DFT results

| compound | symmetry | system | method | E_vac − E_CBM [eV] |
|---|---|---|---|---|
| spinel ZnGa2O4 | Fd-3m | (100) surface, ending in half a plane of Zn over 2 O, from the bulk band edges | r2SCAN meta-GGA | 3.60 |
| Rb3H6TeO6Cl3 | No. 167 | (02-21) facet, H-terminated, with O, H (out of HCl), HO2 (out of RbHO2) and Te beneath, from the bulk band edges | r2SCAN meta-GGA | 2.52 |
| Mg2TiO2(BO3) | Pbam | (100) surface, ending in half a plane of Mg over 2 O, O, 2 O, B, Ti, Ti, B, 2 O, O, 2 O, 4 Mg and 2 O, from the bulk band edges | r²SCAN+U | 1.79 |
| BiRuSbO6 | No. 163 | (10-12) facet, terminated by 2 O, with 2 O and RuSb beneath, from the bulk band edges | HSE06 hybrid DFT | 4.21 |
| SrCaZn2F8 | No. 82 | (001) facet, terminated by 2 F, with SrZn beneath, from the bulk band edges | r2SCAN meta-GGA | 2.78 |
| SrZn(CO3)2 | No. 148 | (0001) facet, terminated by a half-occupied layer of Zn, with CO3 beneath, from the bulk band edges | r2SCAN meta-GGA | 2.06 |
| CsAlBr4 | No. 62 | (100) facet, Br-terminated, with Cs beneath, from the bulk band edges | r²SCAN+rVV10 | 1.68 |
| KNOF2 | No. 62 | (100) facet, terminated by 2 F, with K beneath, from the bulk band edges | HSE06 hybrid DFT | 3.19 |